| formula | symmetry | system | method | result |
|---|---|---|---|---|
| Na4Bi2Te | I4/mmm, #139 | - | DFT (r2SCAN) | plasma energy (minimum over polarisation directions) 0.23 eV; solar absorptance αs (flat surface) 39 %; plasmonic quality factor −ε1/ε2 at 633 nm 1.83; power reflection coefficient at 633 nm 66 %; T_vis (daylight, 10 nm thick film) 89 % |
| AcTeSe | P4/nmm, #129 | - | r²SCAN+rVV10 | plasma energy (minimum over polarisation directions) 0.79 eV; solar absorptance αs (flat surface) 47 %; plasmonic quality factor −ε1/ε2 at 1064 nm 6.57; power reflection coefficient at 1064 nm 71 %; T_vis (daylight, 10 nm thick film) 90 %; polarization contrast in reflectance at 1064 nm 72 points |
| YNiSi2 | Cmcm | wavelength: 633, thickness: 10 | DFT (PBEsol) | plasma energy (minimum over polarisation directions) 4.02 eV; power reflection coefficient at 633 nm 53 %; plasmonic quality factor −ε1/ε2 at 633 nm 0.00; CIELAB L* 76; red–green coordinate a* 3; b* 1 |
| PtAsS | P213, #198 | wavelength: 633, thickness: 200 | DFT (PBEsol) | plasma energy (minimum over polarisation directions) 3.38 eV; intermediate principal plasma energy normalized to the largest 1; power reflection coefficient at 633 nm 34 %; plasmonic quality factor −ε1/ε2 at 633 nm 0.00; CIELAB L* 70; red–green coordinate a* -6 |
| Ca2ZnAl3 | R-3m, #166 | wavelength: 633, thickness: 10 | DFT (PBEsol) | plasma energy (minimum over polarisation directions) 5.62 eV; intermediate principal plasma energy normalized to the largest 1; power reflection coefficient at 633 nm 56 %; plasmonic quality factor −ε1/ε2 at 633 nm 0.21; CIELAB L* 83; red–green coordinate a* -4 |
| Li7Mg4Cu7Sb2 | P-3m1, #164 | - | DFT (r2SCAN) | plasma energy (minimum over polarisation directions) 0.75 eV; intermediate principal plasma energy normalized to the largest 1 |
| YN6 | P63/m | - | DFT (r2SCAN) | plasma energy (minimum over polarisation directions) 1.13 eV; solar absorptance αs (flat surface) 50 %; plasmonic quality factor −ε1/ε2 at 800 nm 0.92; power reflection coefficient at 800 nm 53 %; T_vis (daylight, 10 nm thick film) 51 %; polarization contrast in reflectance at 800 nm 10 points |
| LiRuGa2 | Fm-3m | - | DFT (r2SCAN) | plasma energy (minimum over polarisation directions) 6.72 eV; solar absorptance αs (flat surface) 32 %; plasmonic quality factor −ε1/ε2 at 633 nm 0.43; power reflection coefficient at 633 nm 62 %; T_vis (daylight, 10 nm thick film) 26 %; polarization contrast in reflectance at 633 nm 0 points |
| Rh3Te2 | Cmcm, #63 | - | DFT (r2SCAN) | plasma energy (minimum over polarisation directions) 3.06 eV |
| RePt6Cu2 | P-3m1 | wavelength: 633, thickness: 10 | DFT (PBEsol) | plasma energy (minimum over polarisation directions) 3.66 eV; power reflection coefficient at 633 nm 71 %; plasmonic quality factor −ε1/ε2 at 633 nm 0.67; CIELAB L* 86; red–green coordinate a* 0.00; b* 2 |
| BaMo3N6 | P6322, #182 | - | DFT (r2SCAN) | plasma energy (minimum over polarisation directions) 1.27 eV; solar absorptance αs (flat surface) 66 %; T_vis (daylight, 200 nm thick film) 2 %; intermediate principal plasma energy normalized to the largest 1; power reflection coefficient at 555 nm 23 %; plasmonic quality factor −ε1/ε2 at 555 nm 0.00 |
| YSb4Te3 | Pm-3m, #221 | wavelength: 532, thickness: 10 | DFT (PBE) | plasma energy (minimum over polarisation directions) 8.10 eV; width of the photon-energy interval showing hyperbolic behaviour 0.00 eV |
| Li3H2 | P63/mmc | - | DFT (r2SCAN) | plasma energy (minimum over polarisation directions) 2.43 eV; solar absorptance αs (flat surface) 55 %; plasmonic quality factor −ε1/ε2 at 633 nm 0.00; power reflection coefficient at 633 nm 30 %; T_vis (daylight, 10 nm thick film) 82 % |
| In3TaSe2 | P-6m2, #187 | - | r²SCAN+rVV10 | plasma energy (minimum over polarisation directions) 1.09 eV; solar absorptance αs (flat surface) 29 %; plasmonic quality factor −ε1/ε2 at 633 nm 0.22; power reflection coefficient at 633 nm 73 %; T_vis (daylight, 10 nm thick film) 26 %; polarization contrast in reflectance at 633 nm 25 points |
| Hg2AuSbF6 | R3 | - | r²SCAN+rVV10 | plasma energy (minimum over polarisation directions) 0.12 eV; solar absorptance αs (flat surface) 39 %; plasmonic quality factor −ε1/ε2 at 633 nm 8.01; power reflection coefficient at 633 nm 66 % |
| SrPt2Ge2 | I4/mmm, #139 | wavelength: 633, thickness: 10 | DFT (r2SCAN) | plasma energy (minimum over polarisation directions) 5.13 eV; intermediate principal plasma energy normalized to the largest 1; power reflection coefficient at 633 nm 46 %; plasmonic quality factor −ε1/ε2 at 633 nm 0.19; CIELAB L* 73; red–green coordinate a* 0.00 |
| Hg2AuNbF6 | P312, #149 | - | DFT (r2SCAN) | plasma energy (minimum over polarisation directions) 0.12 eV; solar absorptance αs (flat surface) 40 %; plasmonic quality factor −ε1/ε2 at 633 nm 6.90; power reflection coefficient at 633 nm 66 %; T_vis (daylight, 10 nm thick film) 92 % |
| Pd5HgP | P4/mmm | wavelength: 633, thickness: 10 | DFT (r2SCAN) | plasma energy (minimum over polarisation directions) 4.73 eV; power reflection coefficient at 633 nm 59 %; plasmonic quality factor −ε1/ε2 at 633 nm 0.20; CIELAB L* 81; red–green coordinate a* -1; b* 3 |
| Ba2GaGe3F2 | P-4m2, #115 | wavelength: 633, thickness: 10 | DFT (PBEsol) | plasma energy (minimum over polarisation directions) 0.10 eV; power reflection coefficient at 633 nm 40 %; plasmonic quality factor −ε1/ε2 at 633 nm 0.00; CIELAB L* 69; red–green coordinate a* 3; b* -5 |
| ZrTiN2 | Fd-3m | - | DFT (r2SCAN) | plasma energy (minimum over polarisation directions) 7.02 eV; solar absorptance αs (flat surface) 20 %; plasmonic quality factor −ε1/ε2 at 633 nm 4.04; power reflection coefficient at 633 nm 88 %; polarization contrast in reflectance at 633 nm 0 points; intermediate principal plasma energy normalized to the largest 1 |
| Li4Cu2AlSn | P-4m2 | - | DFT (r2SCAN) | plasma energy (minimum over polarisation directions) 6.17 eV; solar absorptance αs (flat surface) 22 %; plasmonic quality factor −ε1/ε2 at 800 nm 5.15; power reflection coefficient at 800 nm 92 %; T_vis (daylight, 10 nm thick film) 76 %; polarization contrast in reflectance at 800 nm 2 points |
| NaMgPd2Sb2 | P-4m2, #115 | - | DFT (r2SCAN) | plasma energy (minimum over polarisation directions) 5.61 eV; solar absorptance αs (flat surface) 29 %; plasmonic quality factor −ε1/ε2 at 633 nm 3.40; power reflection coefficient at 633 nm 83 %; T_vis (daylight, 10 nm thick film) 81 % |
| BaPt2 | Fd-3m | wavelength: 633, thickness: 10 | DFT (PBE) | plasma energy (minimum over polarisation directions) 3.45 eV; power reflection coefficient at 633 nm 64 %; plasmonic quality factor −ε1/ε2 at 633 nm 0.17; CIELAB L* 82; red–green coordinate a* -2; b* 23 |
| CaScIr5P2 | P4/mmm | wavelength: 450, thickness: 10 | DFT (PBEsol) | plasma energy (minimum over polarisation directions) 3.50 eV; power reflection coefficient at 450 nm 53 %; plasmonic quality factor −ε1/ε2 at 450 nm 0.00; CIELAB L* 78; red–green coordinate a* 1; b* 0.00 |
| Lu2ZrS4 | Cmmm, #65 | - | DFT (r2SCAN) | plasma energy (minimum over polarisation directions) 3.62 eV; solar absorptance αs (flat surface) 58 %; plasmonic quality factor −ε1/ε2 at 633 nm 0.00; power reflection coefficient at 633 nm 23 %; T_vis (daylight, 10 nm thick film) 70 %; polarization contrast in reflectance at 633 nm 18 points |
| InSbTe | P3m1, #156 | wavelength: 532, thickness: 10 | DFT (PBE) | plasma energy (minimum over polarisation directions) 7.08 eV; power reflection coefficient at 532 nm 82 %; plasmonic quality factor −ε1/ε2 at 532 nm 1.95; CIELAB L* 93; red–green coordinate a* 0.00; b* 0.00 |
| Mg5Hg4Sb | P4/mmm | wavelength: 633, thickness: 10 | DFT (PBEsol) | plasma energy (minimum over polarisation directions) 6.23 eV; power reflection coefficient at 633 nm 88 %; plasmonic quality factor −ε1/ε2 at 633 nm 2.25; CIELAB L* 93; red–green coordinate a* 2; b* 13 |
| LiMgCd2 | I4/mmm, #139 | wavelength: 220, thickness: 10 | DFT (r2SCAN) | plasma energy (minimum over polarisation directions) 7.58 eV; lowest plasmon energy 8.84 eV; CIELAB L* 95; width of the photon-energy interval showing hyperbolic behaviour 0.00 eV |
| Rb2Ba2Pt | R-3m | - | r²SCAN+rVV10 | plasma energy (minimum over polarisation directions) 2.52 eV; solar absorptance αs (flat surface) 50 % |
| RuIr3B | P3m1, #156 | wavelength: 633, thickness: 10 | DFT (r2SCAN) | plasma energy (minimum over polarisation directions) 4.00 eV; power reflection coefficient at 633 nm 68 %; plasmonic quality factor −ε1/ε2 at 633 nm 0.29; CIELAB L* 86; red–green coordinate a* -1; b* 2 |
| Li2MgSb | F-43m | - | DFT (r2SCAN) | plasma energy (minimum over polarisation directions) 4.38 eV; solar absorptance αs (flat surface) 44 %; plasmonic quality factor −ε1/ε2 at 250 nm 1.12; power reflection coefficient at 250 nm 64 %; T_vis (daylight, 10 nm thick film) 65 %; polarization contrast in reflectance at 250 nm 0 points |
| PdTl | P6/mmm, #191 | wavelength: 633, thickness: 10 | DFT (PBEsol) | plasma energy (minimum over polarisation directions) 3.32 eV; power reflection coefficient at 633 nm 71 %; plasmonic quality factor −ε1/ε2 at 633 nm 0.68; CIELAB L* 86; red–green coordinate a* 0.00; b* 7 |